| crystal | space group | system | theory | remark | result |
|---|---|---|---|---|---|
| polar orthorhombic Hf0.5Zr0.5O2 (space group 29) with cation-site La at 6.25% and compensating O vacancies on 1.56% of the O sublattice | - | (111)-oriented film at -1% biaxial strain, single Hf15Zr15La2O63 special quasirandom structure | r2SCAN+rVV10 | - | crystal volume per cation-sublattice site 33.82 Å^3; mean polar off-site displacement of the anion sublattice from fluorite 0.282 angstrom; (σxx + σyy)/2 with z along the plane normal, tensile positive -3.5 GPa |
| decomposition of surface-bound C2H4 to surface-bound CH2CH and hydrogen adatom on Rh(211) | - | - | harmonic transition-state theory on rev-vdW-DF2 | this method missed its lab check on barriers | log10 k_fwd (s⁻¹) at 200 °C 9.3; log10 k_fwd (s⁻¹) at 300 °C 9.9; log10 k_fwd (s⁻¹) at 400 °C 10.3; log10 of the reverse rate coefficient in s⁻¹ per surface site at 300 °C, for unit coverages of the reacting species 8.9; base-10 logarithm of the reactive sticking coefficient at 300 °C 0.0 |
| gas-phase DEA channel Ti(OH) + e⁻ → Ti⁻ + OH | - | - | B2GP-PLYP-D3(BJ)//ωB97X-D3(BJ) | not checked against measurements; a ground state's spin is unsure | Eth (thermochemical, 0 K) 4.47 eV |
| interstitial O near the interface of amorphous SiO2 on amorphous InGaZnO4 (model 2) | - | 1.1 Å into the amorphous InGaZnO4 from interface 2, bonded to 2 In + 1 Zn at charge +2, bonded to 2 In + 1 Zn at charge -2 | r²SCAN | one site in one model; the defect moves or rebonds away from this site; not converged with the cell's size; the same calculation in HSE06 missed its lab check | defect effective U parameter centered on charge state 0 1.20 eV; defect effective U parameter centered on charge state -1 -0.99 eV |
| HfZrO4 | Cmmm | Gd on Hf's site | HSE06 | a lower state may be missing; a further charge may be stable; not checked against measurements | maximum stable charge state 1 e; lowest stable charge state -1 e |
| gas-phase reaction P(NEtMe)3 → P(NEtMe)2 + NEtMe | - | - | a collision-limit estimate on r2SCAN-D4//PBE0-D3(BJ) | not checked against measurements | log₁₀ of the upper-bound high-pressure-limit rate coefficient in s⁻¹ at 200 °C -6.6; log₁₀ of the upper-bound high-pressure-limit rate coefficient in s⁻¹ at 300 °C -1.8; log₁₀ of the upper-bound high-pressure-limit rate coefficient in s⁻¹ at 400 °C 1.6 |
| Σ41 (540)[001] symmetric tilt grain boundary in fcc Al | - | - | RPBE | the same calculation in r2SCAN missed its lab check | grain boundary energy 0.353 J/m² |
| S interstitial at the asymmetric Σ75 (3 -4 0)/(2 -11 10) grain boundary in fcc Cu (misorientation 52.2°) | - | MLIP stability rank 45/62 (rank 1 most stable), solute coverage 1.04 atoms/nm² | r²SCAN | the solute changed the boundary's structure | nearest-neighbour S–Cu spacing (minimum) 2.30 angstrom; Bader charge of the S solute -0.78 e; Voronoi cell volume of the S solute 11.5 Å^3 |
| reaction Ru(cymene)(tmm)(g) + 14 HCOOH(g) → Ru(s) + 28 CO(g) + 24 H2(g) | - | cymene: p-cymene, tmm: trimethylenemethane | CCSD(T) with measured sublimation enthalpies | - | ΔH(298 K) of reaction 20.55 eV |
| clean (100)-oriented TiN surface | - | MoO2Cl2 adsorbed on a full inhibitor layer of butanal (bound by butanal → C4H7O* + ½ H2; 5.6 per nm²), less one molecule per cell,, 1.78 nm² surface unit cell, gas-phase pressure of 10 Pa | transition-state theory on r2SCAN+rVV10 | not checked against measurements; with estimated vibrations | log10 of the equilibrium fractional coverage by the intact molecule at 400 °C, ignoring reactions -0.1 |
| freestanding (111)-oriented ZrO2 thin film 5 cation layers thick, cut from the ferroelectric orthorhombic Pca2_1 phase | - | polar along c, 1 × (2 N in place of 3 O) on each face of the 46 Å² cell | r2SCAN on r2SCAN+rVV10 geometries | not checked against measurements | bulk energy of the parent phase with respect to monoclinic P21/c bulk 50.0 meV per cation |
| Hf3Al3C5 | P63/mmc | after r2SCAN structural relaxation | r2SCAN + spin-orbit coupling + Boltzmann transport with a constant mean free path | not checked against measurements | relative resistivity change in a transverse magnetic field (orbital effect, averaged over three axes, B times mean free path of 100 T nm) 5.2 %; relative resistivity change in a transverse magnetic field (orbital effect, averaged over three axes, B times mean free path of 1000 T nm) 130 %; orbital Δρ/ρ (B ∥ I, three-axis average, Bℓ = 100 T nm) 0.030 %; orbital Δρ/ρ (B ∥ I, three-axis average, Bℓ = 1000 T nm) 0.87 % |
| H⁻ formation from gas-phase AsHBr⁻ by neutral loss of AsBr | - | - | ωB97M-V//ωB97X-D3(BJ) | not checked against measurements | dissociation energy D_0 3.59 eV |
| the gas-phase dissociation InCl2Br → InCl2 + Br | - | - | B2GP-PLYP-D3(BJ)//ωB97X-D3(BJ) | not checked against measurements | 0 K bond dissociation energy 3.15 eV |
| diamond cubic silicon | Fd-3m | complex formed by Au on a lattice site and an interstitial C atom, charge -2, spin 1/2, about Cs symmetry, nucleus: Au with 5 Si at 2.42 to 2.52 Å, part of the defect, 3.48 Å from the atom with the most spin | HSE06 | - | Voronoi atomic spin population ρ 0.007 electrons; atomic p spin population ρp (PAW sphere) 0.003 electrons; integrated d spin density inside the atomic PAW sphere 0.004 electrons |
| non-crystalline HfO2 with 6.7 surface OH groups per square nanometer | - | bis(cyclopentadienyl)dimethylhafnium adsorbed on a full inhibitor layer of aniline (bound by aniline + OH* → C6H6N* + H2O; 4.2 per nm²), 1.19 nm² surface unit cell | transition-state theory on ωB97M-V//r2SCAN+rVV10 | not checked against measurements; one patch of a glass that a learned potential made; with estimated vibrations | Arrhenius E_des for intact molecular desorption at 250 °C 0.69 eV; log10[k_des,mol (s⁻¹)] at 150 °C 9.5; log10[k_des,mol (s⁻¹)] at 250 °C 11.1; log10[k_des,mol (s⁻¹)] at 350 °C 12.2 |
| Chevrel phase CaMo6S8 | - | after r2SCAN structural relaxation | r2SCAN + spin-orbit coupling | - | product of bulk resistivity and electron mean free path for current along a, with constant mean free path 41.3 ×10⁻¹⁶ Ω m²; resistivity–mean free path product for transport along c, constant-λ approximation 30.3 ×10⁻¹⁶ Ω m²; product of bulk resistivity and electron mean free path ρ0λ (constant λ, conductivity averaged over directions) 36.9 ×10⁻¹⁶ Ω m² |
| BN* → B* + N* on Ir(111) | - | - | RPBE//rev-vdW-DF2 | not checked against measurements | reaction energy with each species adsorbed separately -0.35 eV |
| the aqueous cleavage of the Hf-O bond of Hf(OH)3-OY(OH)2(H2O) (a cluster model of doped or mixed HfO2) by acid hydrolysis with H3O⁺ | - | 3 further explicit waters, etchant at 1 mol/L, hydrolysis | ωB97M-V/SMD//B3LYP-D4 | this method missed its lab check; the metal has fewer neighbors than in many solids, so may react far more easily than its film; the metal may hold too few waters; ωB97M-V's barriers on metals are below measured ones; forms with a further bridge, which can be much lower, were left out | ΔG‡ at 25 °C (maximum rise in G from the reactants or any prior minimum) 39.5 kJ/mol; log₁₀(k_TST/s⁻¹) per bond (25 °C, [etchant] = 1 M) 5.9 |
| a shorted capacitor of tetragonal (P4mm) KNbO3 (001) between SrO-ended SrVO3(001) electrodes | - | 17 cation planes thick, ending in NbO2, cubic perovskite SrVO3 strained to fit the film, abrupt single-domain model, at the interface that the polarization points away from | r2SCAN+rVV10 | not checked against measurements | areal density of Nb(film)–Sr(electrode) contacts 25.4 per nm²; shortest distance from a film niobium atom to an electrode strontium atom 3.51 angstrom; ⟨d⟩ of Nb(film)–Sr(electrode) contacts 3.51 angstrom; areal density of K(film)–Sr(electrode) contacts 6.3 per nm²; shortest distance from a film potassium atom to an electrode strontium atom 4.10 angstrom; ⟨d⟩ of K(film)–Sr(electrode) contacts 4.10 angstrom |
| pristine tungsten (110) substrate | - | surface W atom (bonded to H and 10 W, and to B of the adsorbate; level with the adsorbate-free surface's top heavy atom; one of 2 alike) beside reacted B2H6 (split into BH3 (on W), BH2 (on W) and H (on W)), coverage 0.88 × 10¹⁴ cm⁻² | r2SCAN on r2SCAN+rVV10 geometries | other products may be lower | net Bader charge of the tungsten atom in the ground state 0.17 e; final-state Bader charge of W, including the core-hole charge -0.45 e; spread of initial-state W 4f7/2 binding-energy shifts over like sites (maximum minus minimum) 0.18 eV |
| tetragonal perovskite barium titanate | - | interstitial F atom | DD-RSH-CAM | the perfect host is probably unstable at 0 K; the guest may have taken a host atom's site; this charge state isn't settled | F–Ti nearest-neighbour bond length for charge +3 2.13 angstrom |
| gaseous InH2 | - | name: indium dihydride | r2SCAN-D4//ωB97X-D3(BJ) | not checked against measurements | vertical ionization energy 7.75 eV; adiabatic IE 6.80 eV; EA_v 0.86 eV; EA_adiab 1.31 eV; anion vertical electron detachment energy (VEDE) 1.59 eV |
| aqueous complexation reaction [TiO(H2O)5]2+ + C2H5NO2 = [TiO(C2H5NO2)(H2O)4]2+ + H2O | - | ligand, in any protonation state: glycinate | DLPNO-CCSD(T)/CBS//B3LYP-D4 plus ωB97M-V/SMD solvation with no outer waters | not checked against measurements, and ωB97M-V/SMD's mean absolute error on binding constants is 8.1 log units | base-10 logarithm of the equilibrium constant at 25 °C 3.9 |